{"compound": "rhombohedral Na2ReBr6(10-14)", "space_group": "R-3, no. 148", "method": "r2SCAN+rVV10", "E_surf [J m-2]": 0.2}
{"compound": "Bi16AlO18(SO3)7F", "space_group": "P1", "system": "no spin", "method": "HSE06", "theoretical smallest valence-to-conduction band separation at the same k-point [eV]": 3.68, "D_calc [g/cc]": 7.48}
{"compound": "orthorhombic NH3BH3", "space_group": "Cmc21, no. 36", "method": "r2SCAN+rVV10", "shear elastic modulus [GPa]": 6, "Young's modulus [GPa]": 16}
{"compound": "orthorhombic Sc4Si2N", "space_group": "Pbam, no. 55", "method": "r²SCAN", "D_calc [g/cc]": 3.28, "energy relative to competing phases [meV/atom]": 260, "E_coh per atom [eV/atom]": 5.26, "density of states at the Fermi level [per eV per atom]": 0.58}